First-principles data

When wolframite-type ScTaO₄ is calculated with r²SCAN, the phononic thermal conductivity κ_ph parallel to the crystallographic a axis at room temperature from the BTE at the r2SCAN level is 9.74 W m-1 K-1, the κ_ph(300 K) parallel to b from the Peierls–Boltzmann equation at the r²SCAN level is 6.75 W m-1 K-1, the lattice thermal conductivity κ_L in the c direction at room temperature from the phonon BTE with the r2SCAN functional is 11.86 W m-1 K-1, the r2SCAN BTE mean free path Λ_50 at 50% thermal conductivity accumulation at room temperature is 41.7 nm, the direction-averaged phonon thermal conductivity of the isotopically pure crystal at room temperature from the Boltzmann transport equation with r2SCAN is 9.46 W m-1 K-1 and the relative weight of four-phonon processes in the scattering of heat-conducting phonons at room temperature (r2SCAN Boltzmann transport) is 3.2 %.
When DySbO₄ (No. 2) is calculated with r²SCAN, the phononic thermal conductivity κ_ph parallel to the crystallographic a axis at room temperature from the BTE at the r2SCAN level is 6.01 W m-1 K-1, the κ_ph(300 K) parallel to b from the Peierls–Boltzmann equation at the r²SCAN level is 5.67 W m-1 K-1, the lattice thermal conductivity κ_L in the c direction at room temperature from the phonon BTE with the r2SCAN functional is 4.01 W m-1 K-1, the r2SCAN BTE mean free path Λ_50 at 50% thermal conductivity accumulation at room temperature is 50.2 nm, the direction-averaged phonon thermal conductivity of the isotopically pure crystal at room temperature from the Boltzmann transport equation with r2SCAN is 5.29 W m-1 K-1 and the relative weight of four-phonon processes in the scattering of heat-conducting phonons at room temperature (r2SCAN Boltzmann transport) is 6.0 %.
When HgIn₄P₄S (No. 160) is calculated with r²SCAN, the phononic thermal conductivity κ_ph parallel to the crystallographic a axis at room temperature from the BTE at the r2SCAN level is 5.98 W m-1 K-1, the κ_ph(300 K) parallel to b from the Peierls–Boltzmann equation at the r²SCAN level is 5.98 W m-1 K-1, the lattice thermal conductivity κ_L in the c direction at room temperature from the phonon BTE with the r2SCAN functional is 1.54 W m-1 K-1, the r2SCAN BTE mean free path Λ_50 at 50% thermal conductivity accumulation at room temperature is 26.3 nm, the direction-averaged phonon thermal conductivity of the isotopically pure crystal at room temperature from the Boltzmann transport equation with r2SCAN is 4.51 W m-1 K-1 and the relative weight of four-phonon processes in the scattering of heat-conducting phonons at room temperature (r2SCAN Boltzmann transport) is 26.4 %.
When spinel CuInSnS₄ (No. 74) is calculated with r²SCAN, the phononic thermal conductivity κ_ph parallel to the crystallographic a axis at room temperature from the BTE at the r2SCAN level is 4.39 W m-1 K-1, the κ_ph(300 K) parallel to b from the Peierls–Boltzmann equation at the r²SCAN level is 3.27 W m-1 K-1, the lattice thermal conductivity κ_L in the c direction at room temperature from the phonon BTE with the r2SCAN functional is 4.05 W m-1 K-1, the r2SCAN BTE mean free path Λ_50 at 50% thermal conductivity accumulation at room temperature is 82.8 nm, the direction-averaged phonon thermal conductivity of the isotopically pure crystal at room temperature from the Boltzmann transport equation with r2SCAN is 3.92 W m-1 K-1 and the relative weight of four-phonon processes in the scattering of heat-conducting phonons at room temperature (r2SCAN Boltzmann transport) is 10.9 %.
When zinc-blende MgS is calculated with r²SCAN+rVV10, the phononic thermal conductivity κ_ph parallel to the crystallographic a axis at room temperature from the BTE at the r2SCAN level is 41.97 W m-1 K-1, the κ_ph(300 K) parallel to b from the Peierls–Boltzmann equation at the r²SCAN level is 41.97 W m-1 K-1, the lattice thermal conductivity κ_L in the c direction at room temperature from the phonon BTE with the r2SCAN functional is 41.97 W m-1 K-1, the r2SCAN BTE mean free path Λ_50 at 50% thermal conductivity accumulation at room temperature is 61.9 nm, the direction-averaged phonon thermal conductivity of the isotopically pure crystal at room temperature from the Boltzmann transport equation with r2SCAN is 44.35 W m-1 K-1 and the relative weight of four-phonon processes in the scattering of heat-conducting phonons at room temperature (r2SCAN Boltzmann transport) is 11.9 %.
We ran r²SCAN on langasite-type Ba₃Ga₃TaSi₂O₁₄ and found that its phononic thermal conductivity κ_ph parallel to the crystallographic a axis at room temperature from the BTE at the r2SCAN level is 2.52 W m-1 K-1, its κ_ph(300 K) parallel to b from the Peierls–Boltzmann equation at the r²SCAN level is 2.52 W m-1 K-1, its lattice thermal conductivity κ_L in the c direction at room temperature from the phonon BTE with the r2SCAN functional is 3.79 W m-1 K-1, its r2SCAN BTE mean free path Λ_50 at 50% thermal conductivity accumulation at room temperature is 48.0 nm, its direction-averaged phonon thermal conductivity of the isotopically pure crystal at room temperature from the Boltzmann transport equation with r2SCAN is 2.96 W m-1 K-1 and its relative weight of four-phonon processes in the scattering of heat-conducting phonons at room temperature (r2SCAN Boltzmann transport) is 7.0 %.
We ran r²SCAN on ordered MgSe₀.₈S₀.₂ (No. 71) and found that its phononic thermal conductivity κ_ph parallel to the crystallographic a axis at room temperature from the BTE at the r2SCAN level is 6.34 W m-1 K-1, its κ_ph(300 K) parallel to b from the Peierls–Boltzmann equation at the r²SCAN level is 5.60 W m-1 K-1, its lattice thermal conductivity κ_L in the c direction at room temperature from the phonon BTE with the r2SCAN functional is 5.13 W m-1 K-1, its r2SCAN BTE mean free path Λ_50 at 50% thermal conductivity accumulation at room temperature is 134.5 nm, its direction-averaged phonon thermal conductivity of the isotopically pure crystal at room temperature from the Boltzmann transport equation with r2SCAN is 5.77 W m-1 K-1 and its relative weight of four-phonon processes in the scattering of heat-conducting phonons at room temperature (r2SCAN Boltzmann transport) is 11.5 %.
We ran r²SCAN+rVV10 on ordered Cd₀.₇₅Zn₀.₂₅Se (No. 215) and found that its phononic thermal conductivity κ_ph parallel to the crystallographic a axis at room temperature from the BTE at the r2SCAN level is 4.99 W m-1 K-1, its κ_ph(300 K) parallel to b from the Peierls–Boltzmann equation at the r²SCAN level is 4.99 W m-1 K-1, its lattice thermal conductivity κ_L in the c direction at room temperature from the phonon BTE with the r2SCAN functional is 4.99 W m-1 K-1, its r2SCAN BTE mean free path Λ_50 at 50% thermal conductivity accumulation at room temperature is 104.6 nm, its direction-averaged phonon thermal conductivity of the isotopically pure crystal at room temperature from the Boltzmann transport equation with r2SCAN is 5.06 W m-1 K-1 and its relative weight of four-phonon processes in the scattering of heat-conducting phonons at room temperature (r2SCAN Boltzmann transport) is 27.6 %.
We ran r²SCAN+rVV10 on Bi₂OSe₂ (No. 12) and found that its phononic thermal conductivity κ_ph parallel to the crystallographic a axis at room temperature from the BTE at the r2SCAN level is 0.96 W m-1 K-1, its κ_ph(300 K) parallel to b from the Peierls–Boltzmann equation at the r²SCAN level is 4.08 W m-1 K-1, its lattice thermal conductivity κ_L in the c direction at room temperature from the phonon BTE with the r2SCAN functional is 1.29 W m-1 K-1, its r2SCAN BTE mean free path Λ_50 at 50% thermal conductivity accumulation at room temperature is 15.8 nm, its direction-averaged phonon thermal conductivity of the isotopically pure crystal at room temperature from the Boltzmann transport equation with r2SCAN is 2.10 W m-1 K-1 and its relative weight of four-phonon processes in the scattering of heat-conducting phonons at room temperature (r2SCAN Boltzmann transport) is 10.0 %.
When olivine-type Mg₂SiS₄ (No. 62) is calculated with r²SCAN, the phononic thermal conductivity κ_ph parallel to the crystallographic a axis at room temperature from the BTE at the r2SCAN level is 3.21 W m-1 K-1, the κ_ph(300 K) parallel to b from the Peierls–Boltzmann equation at the r²SCAN level is 4.30 W m-1 K-1, the lattice thermal conductivity κ_L in the c direction at room temperature from the phonon BTE with the r2SCAN functional is 6.55 W m-1 K-1, the r2SCAN BTE mean free path Λ_50 at 50% thermal conductivity accumulation at room temperature is 29.3 nm, the direction-averaged phonon thermal conductivity of the isotopically pure crystal at room temperature from the Boltzmann transport equation with r2SCAN is 4.77 W m-1 K-1 and the relative weight of four-phonon processes in the scattering of heat-conducting phonons at room temperature (r2SCAN Boltzmann transport) is 5.6 %.
We ran r²SCAN on Bi₂GeO₅ (No. 36) and found that its phononic thermal conductivity κ_ph parallel to the crystallographic a axis at room temperature from the BTE at the r2SCAN level is 1.10 W m-1 K-1, its κ_ph(300 K) parallel to b from the Peierls–Boltzmann equation at the r²SCAN level is 1.48 W m-1 K-1, its lattice thermal conductivity κ_L in the c direction at room temperature from the phonon BTE with the r2SCAN functional is 1.91 W m-1 K-1, its r2SCAN BTE mean free path Λ_50 at 50% thermal conductivity accumulation at room temperature is 6.5 nm, its direction-averaged phonon thermal conductivity of the isotopically pure crystal at room temperature from the Boltzmann transport equation with r2SCAN is 1.50 W m-1 K-1 and its relative weight of four-phonon processes in the scattering of heat-conducting phonons at room temperature (r2SCAN Boltzmann transport) is 18.5 %.
When CdAl₄As₄S (No. 160) is calculated with r²SCAN, the phononic thermal conductivity κ_ph parallel to the crystallographic a axis at room temperature from the BTE at the r2SCAN level is 25.44 W m-1 K-1, the κ_ph(300 K) parallel to b from the Peierls–Boltzmann equation at the r²SCAN level is 25.44 W m-1 K-1, the lattice thermal conductivity κ_L in the c direction at room temperature from the phonon BTE with the r2SCAN functional is 8.52 W m-1 K-1, the r2SCAN BTE mean free path Λ_50 at 50% thermal conductivity accumulation at room temperature is 93.2 nm, the direction-averaged phonon thermal conductivity of the isotopically pure crystal at room temperature from the Boltzmann transport equation with r2SCAN is 20.04 W m-1 K-1 and the relative weight of four-phonon processes in the scattering of heat-conducting phonons at room temperature (r2SCAN Boltzmann transport) is 14.6 %.
When Sr2ZnUO6 (P21/c) is calculated with r²SCAN, the phononic thermal conductivity κ_ph parallel to the crystallographic a axis at room temperature from the BTE at the r2SCAN level is 2.61 W m-1 K-1, the κ_ph(300 K) parallel to b from the Peierls–Boltzmann equation at the r²SCAN level is 2.38 W m-1 K-1, the lattice thermal conductivity κ_L in the c direction at room temperature from the phonon BTE with the r2SCAN functional is 2.65 W m-1 K-1, the r2SCAN BTE mean free path Λ_50 at 50% thermal conductivity accumulation at room temperature is 10.4 nm, the direction-averaged phonon thermal conductivity of the isotopically pure crystal at room temperature from the Boltzmann transport equation with r2SCAN is 2.58 W m-1 K-1 and the relative weight of four-phonon processes in the scattering of heat-conducting phonons at room temperature (r2SCAN Boltzmann transport) is 9.1 %.
We ran r²SCAN on BaZn₂(PO₄)₂ (No. 14) and found that its phononic thermal conductivity κ_ph parallel to the crystallographic a axis at room temperature from the BTE at the r2SCAN level is 1.16 W m-1 K-1, its κ_ph(300 K) parallel to b from the Peierls–Boltzmann equation at the r²SCAN level is 1.01 W m-1 K-1, its lattice thermal conductivity κ_L in the c direction at room temperature from the phonon BTE with the r2SCAN functional is 1.21 W m-1 K-1, its r2SCAN BTE mean free path Λ_50 at 50% thermal conductivity accumulation at room temperature is 17.6 nm, its direction-averaged phonon thermal conductivity of the isotopically pure crystal at room temperature from the Boltzmann transport equation with r2SCAN is 1.12 W m-1 K-1 and its relative weight of four-phonon processes in the scattering of heat-conducting phonons at room temperature (r2SCAN Boltzmann transport) is 33.2 %.
We ran r²SCAN+rVV10 on SnSeS (No. 14) and found that its phononic thermal conductivity κ_ph parallel to the crystallographic a axis at room temperature from the BTE at the r2SCAN level is 0.79 W m-1 K-1, its κ_ph(300 K) parallel to b from the Peierls–Boltzmann equation at the r²SCAN level is 1.12 W m-1 K-1, its lattice thermal conductivity κ_L in the c direction at room temperature from the phonon BTE with the r2SCAN functional is 1.80 W m-1 K-1, its r2SCAN BTE mean free path Λ_50 at 50% thermal conductivity accumulation at room temperature is 18.1 nm, its direction-averaged phonon thermal conductivity of the isotopically pure crystal at room temperature from the Boltzmann transport equation with r2SCAN is 1.25 W m-1 K-1 and its relative weight of four-phonon processes in the scattering of heat-conducting phonons at room temperature (r2SCAN Boltzmann transport) is 15.4 %.
When Al4SnSb2Se (I-42m) is calculated with r²SCAN+rVV10, the phononic thermal conductivity κ_ph parallel to the crystallographic a axis at room temperature from the BTE at the r2SCAN level is 21.36 W m-1 K-1, the κ_ph(300 K) parallel to b from the Peierls–Boltzmann equation at the r²SCAN level is 21.36 W m-1 K-1, the lattice thermal conductivity κ_L in the c direction at room temperature from the phonon BTE with the r2SCAN functional is 18.25 W m-1 K-1, the r2SCAN BTE mean free path Λ_50 at 50% thermal conductivity accumulation at room temperature is 286.4 nm, the direction-averaged phonon thermal conductivity of the isotopically pure crystal at room temperature from the Boltzmann transport equation with r2SCAN is 20.96 W m-1 K-1 and the relative weight of four-phonon processes in the scattering of heat-conducting phonons at room temperature (r2SCAN Boltzmann transport) is 11.9 %.
We ran r²SCAN+rVV10 on MgGa₂Te₄ (No. 82) and found that its phononic thermal conductivity κ_ph parallel to the crystallographic a axis at room temperature from the BTE at the r2SCAN level is 3.66 W m-1 K-1, its κ_ph(300 K) parallel to b from the Peierls–Boltzmann equation at the r²SCAN level is 3.66 W m-1 K-1, its lattice thermal conductivity κ_L in the c direction at room temperature from the phonon BTE with the r2SCAN functional is 5.02 W m-1 K-1, its r2SCAN BTE mean free path Λ_50 at 50% thermal conductivity accumulation at room temperature is 77.4 nm, its direction-averaged phonon thermal conductivity of the isotopically pure crystal at room temperature from the Boltzmann transport equation with r2SCAN is 4.20 W m-1 K-1 and its relative weight of four-phonon processes in the scattering of heat-conducting phonons at room temperature (r2SCAN Boltzmann transport) is 9.0 %.
When ordered CdSiAs₀.₅P₁.₅ (No. 5) is calculated with r²SCAN, the phononic thermal conductivity κ_ph parallel to the crystallographic a axis at room temperature from the BTE at the r2SCAN level is 9.88 W m-1 K-1, the κ_ph(300 K) parallel to b from the Peierls–Boltzmann equation at the r²SCAN level is 9.28 W m-1 K-1, the lattice thermal conductivity κ_L in the c direction at room temperature from the phonon BTE with the r2SCAN functional is 10.79 W m-1 K-1, the r2SCAN BTE mean free path Λ_50 at 50% thermal conductivity accumulation at room temperature is 337.0 nm, the direction-averaged phonon thermal conductivity of the isotopically pure crystal at room temperature from the Boltzmann transport equation with r2SCAN is 10.07 W m-1 K-1 and the relative weight of four-phonon processes in the scattering of heat-conducting phonons at room temperature (r2SCAN Boltzmann transport) is 10.2 %.
In experiments on Al2SiO5 (P-1), the thermal conductivity is 14.2 W/(m K) (kyanite, polycrystal, 298 K). When kyanite (Al2SiO5) (P-1) is calculated with r²SCAN+rVV10, the phononic thermal conductivity κ_ph parallel to the crystallographic a axis at room temperature from the BTE at the r2SCAN level is 27.03 W m-1 K-1, the κ_ph(300 K) parallel to b from the Peierls–Boltzmann equation at the r²SCAN level is 23.79 W m-1 K-1, the lattice thermal conductivity κ_L in the c direction at room temperature from the phonon BTE with the r2SCAN functional is 26.08 W m-1 K-1, the r2SCAN BTE mean free path Λ_50 at 50% thermal conductivity accumulation at room temperature is 96.0 nm, the direction-averaged phonon thermal conductivity of the isotopically pure crystal at room temperature from the Boltzmann transport equation with r2SCAN is 25.64 W m-1 K-1 and the relative weight of four-phonon processes in the scattering of heat-conducting phonons at room temperature (r2SCAN Boltzmann transport) is 1.9 %.
When ZnBeTe₂ (No. 115) is calculated with r²SCAN, the phononic thermal conductivity κ_ph parallel to the crystallographic a axis at room temperature from the BTE at the r2SCAN level is 21.27 W m-1 K-1, the κ_ph(300 K) parallel to b from the Peierls–Boltzmann equation at the r²SCAN level is 21.27 W m-1 K-1, the lattice thermal conductivity κ_L in the c direction at room temperature from the phonon BTE with the r2SCAN functional is 17.66 W m-1 K-1, the r2SCAN BTE mean free path Λ_50 at 50% thermal conductivity accumulation at room temperature is 109.0 nm, the direction-averaged phonon thermal conductivity of the isotopically pure crystal at room temperature from the Boltzmann transport equation with r2SCAN is 22.00 W m-1 K-1 and the relative weight of four-phonon processes in the scattering of heat-conducting phonons at room temperature (r2SCAN Boltzmann transport) is 11.1 %.
When ordered AgIn₀.₅Ga₀.₅Te₂ (No. 82) is calculated with r²SCAN, the phononic thermal conductivity κ_ph parallel to the crystallographic a axis at room temperature from the BTE at the r2SCAN level is 1.75 W m-1 K-1, the κ_ph(300 K) parallel to b from the Peierls–Boltzmann equation at the r²SCAN level is 1.75 W m-1 K-1, the lattice thermal conductivity κ_L in the c direction at room temperature from the phonon BTE with the r2SCAN functional is 1.68 W m-1 K-1, the r2SCAN BTE mean free path Λ_50 at 50% thermal conductivity accumulation at room temperature is 119.8 nm, the direction-averaged phonon thermal conductivity of the isotopically pure crystal at room temperature from the Boltzmann transport equation with r2SCAN is 1.73 W m-1 K-1 and the relative weight of four-phonon processes in the scattering of heat-conducting phonons at room temperature (r2SCAN Boltzmann transport) is 23.3 %.
We ran r²SCAN on Al₂S₃ (No. 167) and found that its phononic thermal conductivity κ_ph parallel to the crystallographic a axis at room temperature from the BTE at the r2SCAN level is 9.37 W m-1 K-1, its κ_ph(300 K) parallel to b from the Peierls–Boltzmann equation at the r²SCAN level is 9.37 W m-1 K-1, its lattice thermal conductivity κ_L in the c direction at room temperature from the phonon BTE with the r2SCAN functional is 12.79 W m-1 K-1, its r2SCAN BTE mean free path Λ_50 at 50% thermal conductivity accumulation at room temperature is 22.9 nm, its direction-averaged phonon thermal conductivity of the isotopically pure crystal at room temperature from the Boltzmann transport equation with r2SCAN is 10.59 W m-1 K-1 and its relative weight of four-phonon processes in the scattering of heat-conducting phonons at room temperature (r2SCAN Boltzmann transport) is 5.3 %.
When ordered PbZr₀.₂₅Ti₀.₇₅O₃ (No. 107) is calculated with r²SCAN, the phononic thermal conductivity κ_ph parallel to the crystallographic a axis at room temperature from the BTE at the r2SCAN level is 2.37 W m-1 K-1, the κ_ph(300 K) parallel to b from the Peierls–Boltzmann equation at the r²SCAN level is 2.37 W m-1 K-1, the lattice thermal conductivity κ_L in the c direction at room temperature from the phonon BTE with the r2SCAN functional is 1.43 W m-1 K-1, the r2SCAN BTE mean free path Λ_50 at 50% thermal conductivity accumulation at room temperature is 5.3 nm, the direction-averaged phonon thermal conductivity of the isotopically pure crystal at room temperature from the Boltzmann transport equation with r2SCAN is 2.06 W m-1 K-1 and the relative weight of four-phonon processes in the scattering of heat-conducting phonons at room temperature (r2SCAN Boltzmann transport) is 24.0 %.
When TlLaTe₂ (No. 166) is calculated with r²SCAN+rVV10, the phononic thermal conductivity κ_ph parallel to the crystallographic a axis at room temperature from the BTE at the r2SCAN level is 1.25 W m-1 K-1, the κ_ph(300 K) parallel to b from the Peierls–Boltzmann equation at the r²SCAN level is 1.25 W m-1 K-1, the lattice thermal conductivity κ_L in the c direction at room temperature from the phonon BTE with the r2SCAN functional is 0.99 W m-1 K-1, the r2SCAN BTE mean free path Λ_50 at 50% thermal conductivity accumulation at room temperature is 17.8 nm, the direction-averaged phonon thermal conductivity of the isotopically pure crystal at room temperature from the Boltzmann transport equation with r2SCAN is 1.17 W m-1 K-1 and the relative weight of four-phonon processes in the scattering of heat-conducting phonons at room temperature (r2SCAN Boltzmann transport) is 16.0 %.